Simulation summary

formula & symmetry & method & result \\
\hline
MnF4 & P-1 & r²SCAN+U & calculated density 3.72 g/cm3 \\
ErLiTe$_2$ & R-3m & optB86b-vdW & calculated density 6.45 g/cm3 \\
Ge2O3(OH)Cl & P1 & r²SCAN+D4 & formation enthalpy -1.50 eV/atom \\
Sr2CuO2Cl2 & I4/mmm & r²SCAN+rVV10 & calculated density 4.68 g/cm3; signed distance to the hull of all other phases (positive above) -27 meV atom⁻¹; cohesive energy E$_c$ 4.79 eV/atom \\
Br$_2$I$_2$Th & Imma & r²SCAN+rVV10 & volume 36.1 Å^3/atom \\
ZrTiGa & P4/nmm & r²SCAN & net magnetic moment μ 0.29 μB per atom \\
lithium metatitanate & Immm & r²SCAN & rigidity modulus 98.5 GPa; Young's modulus 238 GPa \\
UPd2Ga3 & P6/mmm & r²SCAN & calculated density 10.37 g/cm3; signed distance to the hull of all other phases (positive above) -15 meV atom⁻¹; cohesive energy E$_c$ 4.30 eV/atom; electronic density of states at the Fermi level N(E$_F$) 0.41 per eV per atom \\